Calculated properties

[optB88-vdW//rev-vdW-DF2] WO adsorbate on the silicon-terminated (112) face of tetragonal-phase WSi₂ (remark: the same calculation in rev-vdW-DF2 missed its lab check): E_form (ref. W(s), H₂O(g), H₂(g)) = -0.51 eV
[DFT-HSE06] m-hafnium oxide, O vacancy defect, charge -2, spin 1, on the O site with 4 Hf at a mean 2.20 Å, about C1 symmetry, nucleus: O with 3 Hf at 2.02 to 2.12 Å, 3.81 Å from the atom with the most spin (remark: the ground state is unsure): p-projected spin magnetization within the atom's PAW sphere = 0.008 electrons
[r2SCAN-D4//ωB97X-D3(BJ)] dissociation of an isolated CF₃CH₂CHF₂ molecule into CHF₂CHCF₃ and H⁻ upon capture of a free electron, parent molecule: 1,1,1,3,3-pentafluoropropane (remark: not checked against measurements): minimum energy thermochemically required for the reaction at 0 K = 3.52 eV
[LAK] Ca1 Pt1 Sn1 [Pnma, #62], r2SCAN structure, axes b < a < c: ballistic conductance per unit area across the (111) plane = 0.392 ×10¹⁵ S/m²
[ωB97X-D3(BJ)] gaseous GeCl3(NH2)⁺, doublet, cation of: aminotrichlorogermane: shortest distance from the central germanium atom to a ligand chlorine atom = 2.071 Å, maximum Ge–Cl distance (central atom to ligand) = 2.077 Å, internuclear separation R(Ge–N) = 1.980 Å, angle Cl-Ge-Cl = 116 °, smallest Cl–Ge–N bond angle = 99 °, max. bond angle Cl-Ge-N = 103 °
[ωB97M-V//PBE0-D3(BJ)] gas-phase reaction NbPhCl4 → NbCl4 + Ph (remark: not checked against measurements): DH_298 (bond dissociation enthalpy) = 194.1 kJ/mol, reaction free energy at 298 K and 1 bar = 140 kJ/mol, reaction free energy at 500 K and 1 bar = 102 kJ/mol, reaction free energy at 700 K and 1 bar = 64 kJ/mol
[r2SCAN+rVV10] Si(110), with one H on each top Si atom, C atom (in C3H9Si; bonded to 3 H and Si; one of 3 alike) of the adsorbed product of the step Si-H* + SiMe3(NMe2) → Si-SiMe3* + HNMe2, coverage 0.80 per nm² (remark: the product may have lower forms): r(C-H) = 1.09 Å, r(C-Si) = 1.88 Å, vertical position with respect to the top non-H surface atom prior to adsorption = 3.3 Å
[DD-PBE0 on HSE06 geometries] wurtzite gallium nitride, defect pair of Ga-site B and a N self-interstitial, charge +1, spin 1, about Cs symmetry, nucleus: N with 1 N at 1.27 Å, 1 B at 1.61 Å and 1 Ga at 2.12 Å, part of the defect and with the most spin: isotropic hyperfine parameter A_iso of ¹⁴N = 15.8 MHz, axial part b of the ¹⁴N hyperfine interaction (A∥ = a_iso + 2b) = 13.4 MHz, ¹⁴N nuclear quadrupole coupling constant = 0.82 MHz, local spin population from Voronoi analysis = 0.812 electrons
[RPBE] LiNbO3 [R3c], LiNbO3-type structure, in tension along [10-1-1], other stresses relaxed (remark: not checked against measurements): critical engineering strain εc at peak tensile stress = 6.2 %
[rev-vdW-DF2] atomic O on the Ru/Si-terminated CsCl-type RuSi(110) surface, the most weakly bound atom of an adsorbed layer of 5.5 O atoms/nm² (4 per cell), with the others left on the surface, most stable site (remark: the layer reconstructs the surface, and other reconstructions may be lower): h_O above the clean-surface top atomic plane = 0.96 Å, shortest d(O–Si) = 1.65 Å, shortest d(O–Ru) = 2.05 Å, distance from O to its nearest O neighbor in the adlayer = 2.54 Å, Bader charge of the oxygen atom = -1.26 e
[rev-vdW-DF2 on r2SCAN+rVV10 geometries] Si₂₂C₂₂O₃₃H₆₆ supercell representing low-k OSG (SiCOH) with one terminal methyl per Si, one Ar atom, at one cell's bottleneck, centred 1.87 Å from the nearest atom of the undisturbed glass, closest contact Ar to H 2.63 Å (remark: not checked against measurements; the glass is a bond-switching model): activation energy for permeation, from the gas phase to the top of the easiest path through the glass = 0.22 eV, Ea for diffusion (highest transition state on the easiest route through the glass vs. the most stable site) = 0.38 eV
[r2SCAN-D4//ωB97X-D3(BJ)] formation of rearranged Pd(OAc)⁻ and neutral OAc by DEA to gaseous Pd(OAc)₂ (remark: not checked against measurements): minimum energy thermochemically required for the reaction at 0 K = 2.26 eV
[r2SCAN+rVV10] wurtzite AlN co-doped with Ca (8.33% of cation sites) and Zr (8.33% of cation sites), (0001) film at +3% biaxial strain, one quasi-random Al40Ca4Zr4N48 cell, single domain: e33 (clamped-ion) = -0.31 C/m², internal-relaxation part of the piezoelectric stress coefficient e33 = 2.81 C/m², clamped-ion elastic constant C33 = 373 GPa
[transition-state theory on optB88-vdW//r2SCAN+rVV10] bare (111) face of copper, tricarbonyl(2,3-dimethylbutadiene)ruthenium adsorbed on a full inhibitor layer of butanethiol (bound by BuSH → C4H9S* + ½ H2; 6.1 per nm²), less one molecule per cell,, 1.48 nm² cell, gas at 10 Pa (remark: not checked against measurements; with estimated vibrations): log10 of the equilibrium fractional coverage of the molecular (non-dissociated) precursor state at 250 °C, ignoring its reactions = -7.6
[DFT-r2SCAN] W at the coincidence interface of Ru(0001) with N-terminated WC-type TaN(0001), one solute atom per 1.01 nm², matched at 16:13 surface cells, rotated by 13.9°, TaN strained by 2.2% and 2.2% (remark: this method missed its lab check; an idealized interface, with no sites tried inside the TaN; may not be fully relaxed; the fracture surfaces are metastable): Rice-Wang ΔW_sep per solute, solute retained on the cleaved TaN surface (< 0 embrittling) = 0.69 eV, change in work of separation per unit area, solute on the TaN fracture surface = 0.11 J/m2
[DFT-PBEsol] tetragonal (P42/nmc) Hf₀.₅Zr₀.₅O₂:Ga with Ga at a cation-site fraction of 18.8% and compensating V_O at an O-site fraction of 4.69%, stress-free, one quasi-random Hf13Zr13Ga6O61 cell (remark: the same calculation in r2SCAN+rVV10 missed its lab check; the tetragonal cell is distorted, and is tetragonal only on average): tr(ε^S)/3 (static, relative) = 26.5, lowest principal static κ at fixed strain = 19.9, intermediate principal low-frequency dielectric constant at constant strain, ionic plus electronic = 28.0, largest principal static dielectric constant at fixed strain = 31.6
[rev-vdW-DF2//r2SCAN+rVV10] clean Si(001)-2×1, reaction P (adatom) + Si (top layer) → P (top layer) + Si (adatom) (an adatom's exchange into the top layer), 2.36 nm² cell (remark: not checked against measurements; a bare dimer is flat rather than buckled in some state; a lower path may exist; a structure isn't fully relaxed; its electronic state is in doubt; the path was followed in a higher electronic state): activation barrier = 1.67 eV, activation energy of the reverse reaction = 1.24 eV
[r2SCAN with a full core hole] a-InGaZnO (In:Ga:Zn = 10:1:1), O atom (neighbours In at 2.11 Å (which has 5 O), In at 2.15 Å (5 O), In at 2.18 Å (6 O), In at 2.35 Å (6 O)), defect-free, quenched sample 4, 1 eV broadening, energy scale calibrated to ZnO's measured peak (remark: such values missed their lab check; a learned potential made the glass): O K-edge absorption onset at a cross section of 0.25 Mb = 531.20 eV, absorption-weighted mean photon energy ⟨E⟩ at the O K edge from 528 to 548 eV = 538.71 eV, X-ray absorption peak energy Ep (O K edge, 1st of 3 peaks) = 532.8 eV, energy position of oxygen K-edge XANES peak 2 of 3 = 535.2 eV, energy of the 3rd of 3 absorption maxima at the oxygen K edge = 540.5 eV
[DFT-r2SCAN] amorphous In-Ga oxide (In:Ga = 1:1), In atom (with a share of the trapped electrons; neighbours O at 2.16, 2.18, 2.23 and 2.32 Å; nearest metal In at 2.94 Å; 2.05 Å from the defect) at an O vacancy (charge 0; the missing O was bonded to 4 In; nearest metals In at 1.7 Å, In at 2.1 Å, In at 2.5 Å, In at 2.6 Å and Ga at 3.8 Å) (remark: such values missed their lab check, which had only other elements; a learned potential made the glass; includes a lasting rearrangement of the glass): ¹¹⁵In NQCC (C_Q) = 328 MHz, quadrupolar asymmetry parameter ηQ = 0.22
[PBEsol on r2SCAN geometries] extra Na atom in organosilicate glass (SiCOH) with one methyl group to three Si, charge 0, mean over cells (remark: not checked against measurements; the glass is a bond-switching model; charge or spin leaves the guest in some cells): Em (10 Å, from lowest-energy site) = 0.36 eV
[LAK on r2SCAN+rVV10 geometries] hexagonal 2H-MoS₂ (P63/mmc) with Mo sites 4.17% occupied by Ta (7.7×10²⁰ dopants/cm³), bulk layered crystal, periodic array of neutral dopants, at the undoped r2SCAN+rVV10 lattice, no spin-orbit coupling (remark: not checked against measurements): energy of the conduction valley at K relative to the band edge (undoped host) = 0.039 eV, change on doping in the energy of the conduction valley at K relative to the band edge = 0.025 eV
[PBEsol on r2SCAN geometries] Zr (zirconium) [P6₃/mmc, #194], Cd solute atom at an Zr lattice site near the I2 SF on (0001) (remark: not checked against measurements): segregation energy at the site closest to the fault plane (negative = bound) = -0.074 eV, E_seg at the most stable site near the fault, negative for binding = -0.120 eV
[one-shot HSE06 on r2SCAN+rVV10 orbitals and geometries] free-standing (010) slab of nonpolar orthorhombic (Pbcn) Hf₀.₅Zr₀.₅O₂ with 6 cation layers, indexed on a 4.9 × 5.7 × 5.2 Å cell, Hf and Zr in alternate planes, with 1 H2O taken up on each face per 26 Å² cell (remark: this method missed its lab check; it may have no barrier to the lower form; sensitive to the arrangement of H; only metastable; the k-mesh can miss a band edge): ionization energy (IE) from the bulk VBM to the higher of the two faces' vacuum levels = 8.63 eV, depth of the bulk valence band maximum below the lower of the two surface vacuum levels = 8.23 eV
[DFT-HSE06] monoclinic zirconia [P2₁/c, #14], Zr-site Os, net spin 1 μB at charge +3 and 2 μB at charge +2: offset ΔQ of the potential energy curve minima for charge states +3 and +2 = 1.96 amu^½ Å, maximum atomic displacement between charge states +3 and +2 = 0.12 Å